Computed values

At the DFT-PBEsol level, orthorhombic SnZrO4 (Cmmm, no. 65) (remark: without LO-TO splitting) shows a highest phonon wavenumber at q = 0 (without LO–TO splitting) of 745 cm-1.
At the DFT-PBEsol level, tetragonal ZnCd4S5 (I-4m2, no. 119) (remark: without LO-TO splitting) shows a highest phonon wavenumber at q = 0 (without LO–TO splitting) of 300 cm-1.
According to vdW-DF-C09, hexagonal LuHBr2 (P63/mmc, no. 194) (remark: without LO-TO splitting) has a highest phonon wavenumber at q = 0 (without LO–TO splitting) of 1213 cm-1.
According to MACE-MPA-0 (machine-learned potential), tetragonal B2PAs (P-4m2, no. 115) (remark: without LO-TO splitting) has a highest phonon wavenumber at q = 0 (without LO–TO splitting) of 576 cm-1.
At the SevenNet-0+D3(BJ) (machine-learned potential) level, rhombohedral WSTe (R3m, no. 160) (+1% biaxial strain in the (0001) plane) (remark: without LO-TO splitting) shows a highest phonon wavenumber at q = 0 (without LO–TO splitting) of 342 cm-1.
According to DFT-PBEsol, SnGeSeTe (R3m) (remark: without LO-TO splitting) has a highest phonon wavenumber at q = 0 (without LO–TO splitting) of 165 cm-1.
According to DFT-PBEsol, tetragonal Al4InP5 (I-4, no. 82) (remark: without LO-TO splitting) has a highest phonon wavenumber at q = 0 (without LO–TO splitting) of 436 cm-1.
According to DFT (LDA), rhombohedral Sn4HgS5 (R-3m, no. 166) (remark: without LO-TO splitting) has a highest phonon wavenumber at q = 0 (without LO–TO splitting) of 227 cm-1.
According to DFT-PBEsol, L12 Rh3Zr (+3.6% biaxial strain in the (111) plane, other dimensions held) (remark: without LO-TO splitting) has a highest phonon wavenumber at q = 0 (without LO–TO splitting) of 187 cm-1.
At the hybrid DFT (HSE06) level, orthorhombic Ca3SiF2 (Cmcm, no. 63) (remark: without LO-TO splitting) shows a highest phonon wavenumber at q = 0 (without LO–TO splitting) of 447 cm-1.
According to r2SCAN+D3(BJ), α-krypton difluoride (at 2 GPa) (remark: without LO-TO splitting) has a highest phonon wavenumber at q = 0 (without LO–TO splitting) of 499 cm-1.
According to DFT-PBEsol, trigonal Ga2InScN4 (P3m1, no. 156) (at 3 GPa) (remark: without LO-TO splitting) has a highest phonon wavenumber at q = 0 (without LO–TO splitting) of 693 cm-1.